DFT results

crystal; case; method; remark; result
OH-bearing amorphous HfO2 with 6.7 OH per nm²; recoil ejection of Hf(OH) from the surface, kick along the outward normal to the group Hf(OH) as a whole, which has 6 Hf-O bonds to the surface and whose Hf lies 2.22 Å below the highest atom, 1.19 nm² cell at 0 K, one trajectory after a recoil of 14.71 eV, the departing fragment being the kicked atoms with any ligands that hung on them, less any that have broken away; r2SCAN molecular dynamics; "may be off, as the trajectory didn't conserve energy well; a learned potential made the glass"; "drag-back force on the escaping fragment at 146.52 fs 0.75 eV/Å; drag-back force on the escaping fragment at 181.93 fs -1.53 eV/Å; drag-back force on the escaping fragment at 214.24 fs 1.17 eV/Å; drag-back force on the escaping fragment at 248.78 fs -1.31 eV/Å"
Br-modified Si(100) (10.2 Br atoms/nm² added to the clean p(2×2) buckled-dimer surface); recoil ejection of Br from the surface, kick along the outward normal to the Br atom, which has 1 Br-Si bond to the surface and is outermost, 1.18 nm² cell at 0 K, one trajectory after a recoil of 3.014 eV, the departing fragment being the kicked atoms with any ligands that hung on them, less any that have broken away; r2SCAN molecular dynamics; -; "drag-back force on the escaping fragment at 21.94 fs 1.55 eV/Å; drag-back force on the escaping fragment at 41.2 fs 1.85 eV/Å; drag-back force on the escaping fragment at 72.99 fs 1.10 eV/Å; drag-back force on the escaping fragment at 112.74 fs 1.45 eV/Å; drag-back force on the escaping fragment at 220.06 fs -0.14 eV/Å; drag-back force on the escaping fragment at 295.57 fs 0.57 eV/Å"
amorphous InGaZnO4 bearing OH, reconstructed and then loaded with 5.2 HCl per square nanometre; recoil ejection of ZnCl from the surface, kick along the outward normal to the group ZnCl as a whole, which has 1 Zn-O and 2 Zn-Cl bonds to the surface and whose Zn lies 1.47 Å below the highest atom, 1.16 nm² cell at 0 K, one trajectory after a recoil of 4.243 eV, the departing fragment being the kicked atoms with any ligands that hung on them, less any that have broken away; r2SCAN molecular dynamics; a learned potential made the glass; "drag-back force on the escaping fragment at 19.3 fs 2.07 eV/Å; drag-back force on the escaping fragment at 40.3 fs 2.38 eV/Å; drag-back force on the escaping fragment at 65.8 fs 2.13 eV/Å; drag-back force on the escaping fragment at 106.3 fs -0.10 eV/Å; drag-back force on the escaping fragment at 154.3 fs 1.01 eV/Å; drag-back force on the escaping fragment at 223.3 fs 0.10 eV/Å"